{"formula": "tetragonal Mn2Au3Al", "sg": "P4mm, #99", "case": "silver incorporated on the gold sublattice (AgAu) (next to 4 Al, 1 Au and 5 Mn), 1/12 substitution", "xc": "DFT (r2SCAN)", "lattice constant a [Å]": 3.425, "lattice constant c [Å]": 8.459, "mean distance from the doped site to its 10 nearest neighbours [Å]": 2.830, "change in volume per atom [%]": 0.063}
{"formula": "hexagonal CuGe", "sg": "P63/mmc, #194", "xc": "DFT (r2SCAN)", "lattice constant a [Å]": 3.796, "lattice constant c [Å]": 4.892, "density [g/cm³]": 7.410, "mean distance to the nearest neighbour [Å]": 2.478, "shortest distance between two atoms [Å]": 2.446}
{"formula": "Cd5CuZnSTe6", "sg": "P1", "case": "middle pair", "xc": "DFT (r2SCAN)", "lattice constant a [Å]": 7.690, "lattice constant b [Å]": 8.788, "lattice constant c [Å]": 14.17, "shortest distance between the two Cu atoms [Å]": 6.295}
{"formula": "orthorhombic Cr5MnRh6", "sg": "Cmmm, #65", "case": "copper incorporated on the chromium sublattice (CuCr) (site 3 of 3), 1/15 substitution", "xc": "DFT (PBEsol)", "remark": "not the ground state; doubtful", "lattice constant a [Å]": 3.731, "lattice constant b [Å]": 11.26, "lattice constant c [Å]": 7.209, "mean distance from the doped site to its 12 nearest neighbours [Å]": 2.644, "change in volume per atom [%]": -0.111}